According to DFT (PBEsol), gallium replacing tin in rhombohedral SnSi3CGe3 [R3m] (1 out of 4) has a density of states within about 0.4 eV of the Fermi level of 0.112 states/eV per atom.
At the DFT (PBEsol) level, mercury replacing aluminum (8-fold site) in tetragonal Rh2PdAl3 [P4/mmm] (8.33% Hg-doped) shows a density of states within about 0.4 eV of the Fermi level of 0.370 states/eV per atom.